Computed values

Calculations on a Ga atom (bonded to 4 O; 3.52 Å from the defect) at interstitial H (charge -1; as a hydroxyl; nearest metals Ga at 2.3 Å, Zn at 2.4 Å, Ga at 2.5 Å, Ga at 2.5 Å and Zn at 2.7 Å) in amorphous ternary oxide containing gallium and zinc in a mole ratio of 2 to 1 with r2SCAN meta-GGA (remark: such values missed their lab check; a learned potential made the glass; metals trap two of the electrons; includes a lasting rearrangement of the glass) yield a quadrupole coupling C_Q of ⁷¹Ga of 12.8 MHz and a field-gradient asymmetry η of 0.61. Calculations on a Ga atom (bonded to 4 O; 3.87 Å from the defect) at interstitial H (charge -1; as H on metal; nearest metals Ga at 1.8 Å, In at 1.9 Å, In at 3.0 Å, In at 3.6 Å and In at 3.7 Å) in amorphous ternary oxide containing indium and gallium in a mole ratio of 1 to 1 with HSE06 on r2SCAN geometries (remark: such values missed their lab check; a learned potential made the glass; usually not the lowest form at this charge; includes a lasting rearrangement of the glass) yield a quadrupole coupling C_Q of ⁷¹Ga of 26.4 MHz.